Compound  Space group  System  Theory  Remark  Minimum Ca–O interatomic distance in charge state +2 [Å]  Distance of the Ca atom from the lattice site, charge +2 [Å]
magnesium aluminium oxide spinel  Fd-3m  Ca-on-Mg substitution (Ca_Mg)  DD-RSH-CAM  this charge state isn't settled  2.12  0.22